First-principles data

tetragonal Li₂ZnNb₂O₇ (I4/mmm, #139) was studied in r2SCAN+rVV10, where its atomic volume equals 11.3 A^3/atom.

Within MACE-MPA-0 (machine-learned potential), tetragonal MgCuO₂ (I4₁/amd, #141) is found to have a total-energy difference E − E_P21/m of 0.96 meV per atom.

tetragonal CoFeSe₂ (P4̄m2, #115) was studied in GGA-PBE (remark: doubtful), where its D(E) averaged from about 0.2 eV below to about 0.2 eV above EF equals 0.486 states/eV per atom.

orthorhombic silicon disulfide (+1.6% isotropic strain within the (001) plane) was studied in HSE06@PBE, where its calculated minimum direct energy gap equals 4.162 eV.